{"compound": "GdCuSi2", "space_group": "Cmcm, No. 63", "method": "r2SCAN", "formation energy from the elements [eV atom⁻¹]": -0.62}
{"compound": "Pt5Ag6", "space_group": "C2/m, No. 12", "method": "r2SCAN", "formation energy from the elements [eV atom⁻¹]": -0.03}
{"compound": "Sr4Cu2Fe3O8Se2", "space_group": "I4/mmm", "method": "r2SCAN", "formation energy from the elements [eV atom⁻¹]": -2.03}
{"compound": "Cs4CdU3O12", "space_group": "Im-3m", "method": "r2SCAN", "formation energy from the elements [eV atom⁻¹]": -2.76}
{"compound": "Ba6MgAl", "space_group": "I4/mmm, No. 139", "method": "r2SCAN", "formation energy from the elements [eV atom⁻¹]": -0.06}
{"compound": "BaAuBi", "space_group": "I4_1md, No. 109", "method": "r2SCAN+rVV10", "formation energy from the elements [eV atom⁻¹]": -0.85}
{"compound": "LiBaInO3", "space_group": "P2_1/m, No. 11", "method": "r2SCAN", "formation energy from the elements [eV atom⁻¹]": -2.23}
{"compound": "Pt8Zn2Si", "space_group": "C2/m", "method": "r2SCAN", "formation energy from the elements [eV atom⁻¹]": -0.40}
{"compound": "Gd3Ag2Al7", "space_group": "R-3m, No. 166", "method": "r2SCAN", "formation energy from the elements [eV atom⁻¹]": -0.49}
{"compound": "YbPdAuSi2", "space_group": "I-4m2, No. 119", "method": "r2SCAN", "formation energy from the elements [eV atom⁻¹]": -0.72}
{"compound": "Cs3Rb2PuF9", "space_group": "P-3m1, No. 164", "method": "r2SCAN", "formation energy from the elements [eV atom⁻¹]": -3.24}
{"compound": "Pt2CuZn5", "space_group": "I4/mmm", "method": "r2SCAN", "formation energy from the elements [eV atom⁻¹]": -0.32}
{"compound": "KPr2TaO6", "space_group": "C2/m, No. 12", "method": "r2SCAN", "formation energy from the elements [eV atom⁻¹]": -3.28}
{"compound": "C18H17FN2O", "space_group": "P-1", "method": "r2SCAN+rVV10", "formation energy from the elements [eV atom⁻¹]": -0.12}
{"compound": "Rb2NaCmBr6", "space_group": "Fm-3m, No. 225", "method": "r2SCAN+rVV10", "formation energy from the elements [eV atom⁻¹]": -1.98}
{"compound": "TmCoSi", "space_group": "Pnma, No. 62", "method": "r2SCAN", "formation energy from the elements [eV atom⁻¹]": -0.73}
{"compound": "Zr8Mn", "space_group": "I4/mmm", "method": "r2SCAN", "formation energy from the elements [eV atom⁻¹]": 0.06}
{"compound": "HfCrAs", "space_group": "P-62m, No. 189", "method": "r2SCAN", "formation energy from the elements [eV atom⁻¹]": -0.64}
{"compound": "VMnGe", "space_group": "P-62m, No. 189", "method": "r2SCAN", "formation energy from the elements [eV atom⁻¹]": -0.28}
{"compound": "CrRu2Zn", "space_group": "P4/mmm", "method": "r2SCAN", "formation energy from the elements [eV atom⁻¹]": 0.03}
{"compound": "SrMnSi", "space_group": "P4/nmm", "method": "r2SCAN", "formation energy from the elements [eV atom⁻¹]": -0.46}
{"compound": "Tl3AsS4", "space_group": "Pnma", "method": "r2SCAN+rVV10", "formation energy from the elements [eV atom⁻¹]": -0.38}
{"compound": "Sr2HfNbO6", "space_group": "C2/m, No. 12", "method": "r2SCAN", "formation energy from the elements [eV atom⁻¹]": -3.33}
{"compound": "Li3Mn2FeO6", "space_group": "C2/m", "method": "r2SCAN+U", "formation energy from the elements [eV atom⁻¹]": -2.06}